1. PdCo3Ge4 (Pm): DFT-PBE average nearest-neighbor distance at the 10-coordinate Co site 2.610 angstrom
2. IrCoNi2Si4 (Pm): DFT-PBEsol average nearest-neighbor distance at the 10-coordinate Co site 2.488 angstrom
3. PdCo3GeSi3 (Pm, #6): DFT-PBEsol average nearest-neighbor distance at the 10-coordinate Co site 2.518 angstrom
4. CoPt3Si4 (Pm, #6): DFT-PBE average nearest-neighbor distance at the 10-coordinate Co site 2.573 angstrom
5. Ni3CoGe2Si2 (Pm, #6): DFT-PBEsol average nearest-neighbor distance at the 10-coordinate Co site 2.479 angstrom
6. CoPtGeSi (P21/m, #11): DFT-PBEsol average nearest-neighbor distance at the 10-coordinate Co site 2.570 angstrom
7. Ni3CoGeSi3 (Pm, #6): DFT-PBEsol average nearest-neighbor distance at the 10-coordinate Co site 2.462 angstrom